Relaxed structures from a DFT study of the step O-H* + RuCp2 → O-Ru(C5H5)* + CpH on hydroxylated monoclinic HfO2(-111), with 2.3 terminal OH and 2.3 bridging OH per nm²

They can include metastable forms, forms that only their symmetry keeps from distorting, and reference structures, such as a clean host or a free molecule. Many lattices were held, and may come from another functional. Learned potentials proposed many of the starting structures, and made any amorphous part.

A slab (5 C, 16 H, 36 Hf, 78 O and 1 Ru atoms), relaxed in r2SCAN+rVV10 with the first 45 atoms held:
136
Lattice="11.8704 0 0 -4.9449 11.0328 0 0 0 23" pbc="T T F"
H 5.751 0.775 4.754
H 0.148 4.439 4.75
H 6.411 8.122 4.751
O 6.536 0.742 5.306
O 0.933 4.409 5.303
O 7.196 8.091 5.304
H 7.313 2.317 5.539
H 1.708 5.995 5.537
H -3.897 9.674 5.537
O 7.827 3.063 5.944
O 2.221 6.74 5.943
O -3.384 10.418 5.944
O 10.59 0.437 6.467
O 4.985 4.115 6.467
O -0.62 7.793 6.467
O 4.18 0.523 6.641
O -1.425 4.201 6.641
O 4.84 7.878 6.641
Hf 9.5 2.307 7.013
Hf 3.895 5.984 7.013
Hf -1.71 9.662 7.013
O 1.743 1.992 7.059
O 8.008 5.67 7.058
O 2.403 9.348 7.057
Hf 6.26 0.164 7.235
Hf 3.756 2.563 7.218
Hf 0.655 3.841 7.234
Hf -1.849 6.241 7.217
Hf 6.92 7.519 7.234
Hf 4.416 9.918 7.217
O 8.253 0.694 7.278
O 2.648 4.372 7.278
O -2.957 8.05 7.277
Hf 0.508 0.409 7.537
Hf 6.774 4.087 7.537
Hf 1.168 7.764 7.537
O 5.817 2.115 7.938
O 0.213 5.793 7.937
O 6.478 9.47 7.937
O -0.555 2.245 8.128
O 5.71 5.923 8.128
O 0.105 9.6 8.128
O 8.502 3.201 8.479
O 2.897 6.879 8.478
O -2.708 10.556 8.478
O 3.707 2.785 9.178
O -1.907 6.453 9.183
O 4.376 10.146 9.19
O 6.622 0.145 9.549
O 1.008 3.839 9.523
O 7.288 7.529 9.541
O 0.2 0.292 9.696
O 6.473 3.978 9.69
O 0.866 7.66 9.697
Hf 5.495 1.976 10.042
Hf -0.109 5.656 10.028
Hf 6.156 9.337 10.041
O 4.22 0.411 10.303
Hf -0.273 2.289 10.279
O -1.393 4.088 10.343
Hf 6.004 5.97 10.285
O 4.876 7.775 10.289
Hf 0.378 9.642 10.342
O -1.599 9.035 10.443
O 9.626 1.67 10.469
Hf 8.503 3.494 10.516
O 4.041 5.37 10.464
Hf 2.91 7.186 10.509
Hf -2.69 10.866 10.485
Hf 8.354 0.105 10.746
Hf 2.771 3.805 10.72
Hf -2.853 7.462 10.754
O 1.76 1.825 11.063
O 8.027 5.47 11.102
O 2.422 9.156 11.12
O 1.637 5.633 11.245
O 7.221 1.946 11.276
O -3.972 9.319 11.319
O 4.549 2.969 11.585
O -1.076 6.64 11.577
O 5.191 10.259 11.635
O -0.274 2.593 12.301
O 6.053 6.415 12.284
O 0.375 9.941 12.367
O -2.343 10.951 12.584
O 8.755 3.519 12.697
O 3.226 7.216 12.678
O 8.035 0 12.843
O 2.448 3.682 12.818
O -3.208 7.331 12.862
Hf 1.472 1.724 13.199
Hf 7.731 5.43 13.289
Hf 2.101 9.056 13.264
O 0.035 5.042 13.504
Hf 2.006 5.632 13.525
Hf -1.094 6.835 13.531
Hf -3.509 9.39 13.49
O 0.239 0.161 13.578
O 5.562 1.376 13.605
Hf 7.561 1.906 13.555
Hf 4.442 3.146 13.577
Hf 5.172 10.599 13.579
O 0.918 7.433 13.736
Hf -1.27 3.469 13.777
O 6.464 3.806 13.808
Hf 5.089 7.228 13.813
O -1.488 8.794 13.908
O 6.411 8.849 13.89
Hf -0.717 10.794 13.945
O 4.165 5.273 14.101
O 9.68 1.573 14.16
O 3.205 1.707 14.341
O -2.326 5.311 14.323
O 3.941 9.048 14.296
O 0.416 2.701 14.845
O 6.604 6.271 14.801
O 1.049 10.03 14.89
H 0.948 3.443 15.226
O -2.6 10.381 15.198
H 1.59 10.766 15.277
O 7.407 1.249 15.484
O 1.822 5.039 15.455
H 1.914 0.113 15.598
Ru 5.569 4.666 15.674
H 8.263 1.164 15.913
H 2.668 4.998 15.912
H 5.55 1.952 16.666
C 5.489 2.979 16.993
H 3.299 3.39 17.016
C 4.308 3.754 17.162
H 7.659 3.496 17.308
C 6.623 3.801 17.325
C 4.693 5.078 17.586
C 6.12 5.083 17.689
H 4.03 5.896 17.832
H 6.726 5.952 17.91

A slab (5 C, 16 H, 36 Hf, 78 O and 1 Ru atoms), relaxed in rev-vdW-DF2 with the first 45 atoms held:
136
Lattice="11.8704 0 0 -4.9449 11.0328 0 0 0 23" pbc="T T F"
H 5.751 0.775 4.754
H 0.148 4.439 4.75
H 6.411 8.122 4.751
O 6.536 0.742 5.306
O 0.933 4.409 5.303
O 7.196 8.091 5.304
H 7.313 2.317 5.539
H 1.708 5.995 5.537
H -3.897 9.674 5.537
O 7.827 3.063 5.944
O 2.221 6.74 5.943
O -3.384 10.418 5.944
O 10.59 0.437 6.467
O 4.985 4.115 6.467
O -0.62 7.793 6.467
O 4.18 0.523 6.641
O -1.425 4.201 6.641
O 4.84 7.878 6.641
Hf 9.5 2.307 7.013
Hf 3.895 5.984 7.013
Hf -1.71 9.662 7.013
O 1.743 1.992 7.059
O 8.008 5.67 7.058
O 2.403 9.348 7.057
Hf 6.26 0.164 7.235
Hf 3.756 2.563 7.218
Hf 0.655 3.841 7.234
Hf -1.849 6.241 7.217
Hf 6.92 7.519 7.234
Hf 4.416 9.918 7.217
O 8.253 0.694 7.278
O 2.648 4.372 7.278
O -2.957 8.05 7.277
Hf 0.508 0.409 7.537
Hf 6.774 4.087 7.537
Hf 1.168 7.764 7.537
O 5.817 2.115 7.938
O 0.213 5.793 7.937
O 6.478 9.47 7.937
O -0.555 2.245 8.128
O 5.71 5.923 8.128
O 0.105 9.6 8.128
O 8.502 3.201 8.479
O 2.897 6.879 8.478
O -2.708 10.556 8.478
O 3.703 2.782 9.192
O -1.912 6.452 9.197
O 4.371 10.143 9.204
O 1.012 3.84 9.537
O 6.624 0.145 9.563
O 7.291 7.53 9.556
O 0.2 0.288 9.711
O 6.473 3.973 9.705
O 0.865 7.656 9.713
Hf -0.109 5.654 10.042
Hf 5.495 1.976 10.057
Hf 6.155 9.336 10.057
O 4.216 0.41 10.327
Hf -0.271 2.289 10.301
Hf 6.006 5.969 10.308
O 4.873 7.772 10.313
O -1.397 4.087 10.362
Hf 0.38 9.641 10.369
O 9.625 1.663 10.484
Hf 8.498 3.486 10.534
O 4.039 5.365 10.477
Hf 2.903 7.179 10.529
O -1.601 9.03 10.46
Hf -2.696 10.859 10.504
Hf 8.351 0.098 10.778
Hf 2.77 3.799 10.751
Hf -2.855 7.455 10.785
O 1.757 1.822 11.094
O 8.025 5.465 11.131
O 2.42 9.151 11.151
O 7.216 1.938 11.313
O 1.631 5.625 11.281
O -3.977 9.312 11.355
O 4.557 2.967 11.622
O -1.072 6.634 11.611
O 5.193 10.252 11.671
O -0.287 2.582 12.337
O 6.039 6.395 12.326
O 0.367 9.931 12.406
O -2.342 10.949 12.622
O 8.752 3.512 12.734
O 3.224 7.207 12.714
O 2.448 3.674 12.86
O -3.212 7.319 12.904
O 3.087 11.022 12.887
Hf 1.47 1.717 13.244
Hf 7.729 5.417 13.334
Hf 2.095 9.045 13.311
O 0.032 5.028 13.54
Hf -3.51 9.384 13.538
O 0.233 0.154 13.632
O 5.561 1.364 13.649
Hf 7.561 1.896 13.612
Hf 4.442 3.138 13.627
Hf 2.003 5.623 13.582
Hf -1.101 6.82 13.577
Hf 5.165 10.584 13.627
Hf -1.272 3.455 13.836
O 0.913 7.423 13.803
O 6.464 3.797 13.886
Hf 5.083 7.213 13.872
O 6.408 8.836 13.94
O -1.49 8.785 13.962
Hf -0.72 10.785 14.007
O 9.672 1.56 14.229
O 4.158 5.263 14.172
O 3.201 1.701 14.407
O -2.33 5.298 14.391
O 3.932 9.035 14.364
O 0.417 2.692 14.905
O 6.615 6.267 14.86
O 1.048 10.02 14.951
H 0.955 3.448 15.29
O -2.607 10.37 15.263
H 1.598 10.768 15.343
O 1.801 5.004 15.516
O 7.394 1.221 15.55
H 1.9 0.11 15.667
Ru 5.572 4.676 15.752
H 8.256 1.132 15.99
H 2.651 4.947 15.986
H 5.598 1.967 16.797
C 5.524 3.007 17.107
H 3.316 3.385 17.154
C 4.328 3.772 17.275
H 7.702 3.562 17.396
C 6.654 3.855 17.414
C 4.702 5.113 17.67
C 6.135 5.142 17.76
H 4.026 5.935 17.908
H 6.735 6.029 17.964

A slab (5 C, 16 H, 36 Hf, 78 O and 1 Ru atoms), relaxed in PBEsol with the first 45 atoms held:
136
Lattice="11.8704 0 0 -4.9449 11.0328 0 0 0 23" pbc="T T F"
H 5.751 0.775 4.754
H 0.148 4.439 4.75
H 6.411 8.122 4.751
O 6.536 0.742 5.306
O 0.933 4.409 5.303
O 7.196 8.091 5.304
H 7.313 2.317 5.539
H 1.708 5.995 5.537
H -3.897 9.674 5.537
O 7.827 3.063 5.944
O 2.221 6.74 5.943
O -3.384 10.418 5.944
O 10.59 0.437 6.467
O 4.985 4.115 6.467
O -0.62 7.793 6.467
O 4.18 0.523 6.641
O -1.425 4.201 6.641
O 4.84 7.878 6.641
Hf 9.5 2.307 7.013
Hf 3.895 5.984 7.013
Hf -1.71 9.662 7.013
O 1.743 1.992 7.059
O 8.008 5.67 7.058
O 2.403 9.348 7.057
Hf 6.26 0.164 7.235
Hf 3.756 2.563 7.218
Hf 0.655 3.841 7.234
Hf -1.849 6.241 7.217
Hf 6.92 7.519 7.234
Hf 4.416 9.918 7.217
O 8.253 0.694 7.278
O 2.648 4.372 7.278
O -2.957 8.05 7.277
Hf 0.508 0.409 7.537
Hf 6.774 4.087 7.537
Hf 1.168 7.764 7.537
O 5.817 2.115 7.938
O 0.213 5.793 7.937
O 6.478 9.47 7.937
O -0.555 2.245 8.128
O 5.71 5.923 8.128
O 0.105 9.6 8.128
O 8.502 3.201 8.479
O 2.897 6.879 8.478
O -2.708 10.556 8.478
O 3.708 2.785 9.18
O -1.907 6.456 9.184
O 4.376 10.146 9.191
O 1.008 3.843 9.526
O 7.288 7.531 9.543
O 6.62 0.149 9.551
O 0.201 0.292 9.692
O 6.477 3.978 9.689
O 0.869 7.659 9.697
Hf 5.492 1.973 10.039
Hf -0.111 5.652 10.024
Hf 6.155 9.333 10.037
O 4.216 0.411 10.302
Hf -0.27 2.292 10.278
O -1.397 4.088 10.338
Hf 6.007 5.973 10.285
O 4.873 7.775 10.289
Hf 0.38 9.645 10.344
O -1.599 9.037 10.447
O 9.625 1.673 10.472
Hf 8.499 3.492 10.517
O 4.041 5.374 10.468
Hf 2.904 7.186 10.512
Hf -2.697 10.865 10.487
Hf 8.354 0.108 10.75
Hf 2.775 3.808 10.725
Hf -2.853 7.467 10.761
O 1.751 1.826 11.066
O 8.024 5.469 11.107
O 2.417 9.158 11.122
O 7.219 1.944 11.283
O 1.635 5.63 11.252
O -3.973 9.318 11.32
O 4.554 2.972 11.588
O -1.076 6.638 11.575
O 5.193 10.263 11.631
O -0.285 2.596 12.302
O 6.051 6.416 12.285
O 0.37 9.94 12.368
O -2.346 10.954 12.584
O 8.74 3.518 12.705
O 3.218 7.218 12.68
O 8.037 0 12.841
O 2.451 3.679 12.813
O -3.208 7.331 12.866
Hf 1.465 1.727 13.203
Hf 7.73 5.425 13.291
Hf 2.093 9.055 13.27
O 0.032 5.046 13.51
Hf 2.002 5.63 13.521
Hf -1.1 6.83 13.528
Hf -3.504 9.397 13.491
O 0.237 0.163 13.596
O 5.56 1.384 13.61
Hf 7.558 1.906 13.553
Hf 4.438 3.146 13.584
Hf 5.169 10.596 13.575
Hf -1.267 3.465 13.788
Hf 5.088 7.231 13.814
O 0.917 7.427 13.762
O 6.46 3.81 13.858
O -1.487 8.794 13.908
O 6.411 8.853 13.888
Hf -0.715 10.791 13.954
O 4.164 5.278 14.095
O 9.668 1.572 14.178
O 3.202 1.704 14.342
O -2.326 5.311 14.32
O 3.942 9.051 14.292
O 0.422 2.719 14.835
O 6.608 6.282 14.798
O 1.055 10.042 14.881
H 0.98 3.496 15.192
O -2.584 10.383 15.195
H 1.614 10.811 15.251
O 1.834 4.912 15.422
O 7.391 1.173 15.47
H 1.93 0.137 15.578
Ru 5.549 4.72 15.681
H 2.71 4.804 15.841
H 8.269 1.082 15.879
H 6.023 2.121 16.755
H 3.47 3.058 16.963
C 5.717 3.124 17.069
C 4.382 3.634 17.134
C 6.636 4.176 17.422
H 7.72 4.094 17.501
C 4.465 5.027 17.501
H 3.627 5.713 17.65
C 5.848 5.347 17.679
H 6.24 6.342 17.901
